Calculated properties

Crystal & Symmetry & Theory & Remark & Maximum zone-center phonon frequency (no LO-TO splitting) [cm-1] \\
\hline
BiGaCd2O6 & R3 & HSE06 & without LO-TO splitting & 666 \\